Calculations on K2SrFeO4 (space group I-4) with r²SCAN+U yield an electric field gradient Vzz at Sr of 5.30 ×10²¹ V/m², a quadrupole asymmetry parameter for strontium of 0.01, a modulus of the strontium nuclear quadrupole coupling e²Qq/h of 39.1 MHz, a highest Sr NQR frequency of 6.51 MHz, an electric field gradient Vzz at Fe of 7.04 ×10²¹ V/m² and a quadrupole asymmetry parameter for iron of 0.00. Calculations on monoclinic Ni2O10P2U (space group C2/m, #12) with r²SCAN+U yield an average Bader volume of Ni of 9.3 Å^3, an average Bader volume of U of 14.5 Å^3, an average Bader volume of P of 2.8 Å^3 and an average Bader volume of O of 14.8 Å^3. Calculations on Na5CuO2S (space group P4/mmm) with r2SCAN yield an elastic modulus c11 of 80.5 GPa, an elastic modulus c12 of 9.9 GPa, an elastic modulus c13 of 25.1 GPa, an elastic modulus c33 of 104 GPa, an elastic modulus c44 of 12.5 GPa and an elastic modulus c66 of 18.1 GPa. Calculations on trigonal InSbSn (space group P3m1, #156) with r²SCAN+rVV10 (remark: metallic, and in good metals electrons carry most of the heat) yield a r²SCAN Wiedemann-Franz electronic thermal conductivity κel at 300 K of 37 W/m·K, a ratio of bulk to shear moduli (K/G) of 1.74, a vl of 3.32 km/s, a shear wave velocity of 1.89 km/s, a mean sound velocity vm of 2.10 km/s, a ΘD of 204 K and an amorphous limit of the lattice thermal conductivity of 0.42 W/m·K. Calculations on trigonal La3S2Se (space group P-3m1, #164) with r²SCAN+rVV10 yield a shortest La–S bond length of 2.92 Å and a shortest La–Se bond length of 3.04 Å. With r²SCAN+U, we obtain for tetragonal Cu2O7Sr2TlY (space group P4/mmm, #123) an average Bader volume of Tl of 18.7 Å^3, an average Bader volume of Sr of 16.3 Å^3, an average Bader volume of Y of 11.7 Å^3, an average Bader volume of Cu of 9.3 Å^3 and an average Bader volume of O of 13.1 Å^3. Calculations on triclinic C10H15LiO2S (space group P-1, #2) with HSE06 yield a calculated Eg of 4.98 eV. Calculations on Ca3Lu4O9 (space group R3) with r2SCAN yield an electron effective mass for density of states calculations of 0.44 m₀, an effective density of states at the conduction band edge at 300 K of 7.2e+18 cm^-3, a splitting between the lowest and second-lowest conduction bands of 1.18 eV, a valence-band hole effective mass of 2.5 m₀, a density of states effective mass of holes of 4.1 m₀ and an effective DOS Nv (T = 300 K) of 2.1e+20 cm^-3. Calculations on tetragonal La4PSe3 (space group I4/mmm, #139) with r²SCAN+rVV10 yield a formation energy of -2.20 eV/atom. With r²SCAN shifted to the HSE06 gap, we obtain for monoclinic Ba2InO11V3 (space group P2_1/c, #14) a RI (long-wavelength limit) of 1.99, a high-frequency dielectric constant ε∞ of 3.97, a n(589 nm) of 2.04, a Δn (long-wavelength limit) of 0.027, a birefringence (λ = 589 nm) of 0.027 and a Vd of 27. With r2SCAN, we obtain for Sr4Au3Ge (space group Pmm2) a Sr 4d partial density of states at the Fermi level per eV per Sr atom of 0.62, an Au 5d partial density of states at the Fermi level per eV per Au atom of 0.049, a Ge 4s partial density of states at the Fermi level per eV per Ge atom of 0.014 and a Ge 4p partial density of states at the Fermi level per eV per Ge atom of 1.43. Calculations on tetragonal Fe3Si (triiron silicide) (space group I4/mmm, #139) with r2SCAN yield an average Bader volume of Fe of 10.9 Å^3 and an average Bader volume of Si of 13.5 Å^3. Calculations on TaNb14Ge (space group P4/mmm) with r2SCAN yield a germanium 4p occupation number per atom of 2.9 and a band center ε_4p − EF of occupied Ge states of -3.38 eV. With r2SCAN, we obtain for tetragonal Ni6PdRh (space group P4/mmm, #123) a nickel 3d occupation number per atom of 8.8, a band center ε_3d − EF of occupied Ni states of -2.26 eV, a rhodium 4d occupation number per atom of 8.4, a band center ε_4d − EF of occupied Rh states of -3.14 eV, a palladium 4d occupation number per atom of 9.3 and a band center ε_4d − EF of occupied Pd states of -3.61 eV. Calculations on triclinic C12H28O4P2S4 (space group P-1, #2) with r²SCAN+rVV10 yield an oxygen 2p occupation number per atom of 4.6, a band center ε_2p − E_VBM of occupied O states of -4.65 eV, a sulfur 3p occupation number per atom of 4.4 and a band center ε_3p − E_VBM of occupied S states of -1.98 eV. Calculations on Tl2OsCl6 (space group C2/m) with r²SCAN+rVV10 yield a mean atomic volume of 25.3 Å³ per atom.